Calculated properties

Ga4PtZn3 (space group P4/mmm) / vdW-DF2 (remark: doubtful: it relaxed to a cell whose proportions differ from the given one's by over 8%) / formation energy -0.04 eV per atom
BiSnCaBa (space group Pmmm) / PBEsol / volume 32.3 Å³ per atom
Fr2AgAsCl6 (space group Fm-3m), -2.4% biaxial strain in the (001) plane / MS-B86bl / volume 30.9 Å³ per atom
AlIn2BN4 (space group I-4), -1% uniaxial strain along [110] / PBEsol+D3(BJ) / theoretical smallest direct gap 1.756 eV
AlRu2Nb (space group Fm-3m), +1.6% uniaxial strain along [001], other dimensions held / LDA / density of states within about 0.2 eV of the Fermi level 0.086 states/eV per atom / energy relative to the unstrained cell 4.844 meV/atom / uniaxial stress, positive in tension 6.782 GPa
PdMnSr4O6 (space group C2/m) / GAM (remark: doubtful) / volume 16.0 Å³ per atom
Sc2AgAsSe2 (space group I-4m2) / r²SCAN+SOC / formation energy -1.14 eV per atom
BeRb2Cs2AsP (space group R3m), +2.25% biaxial strain in the (0001) plane, other dimensions held / PBEsol (remark: without LO-TO splitting) / highest zone-center phonon 802 cm⁻¹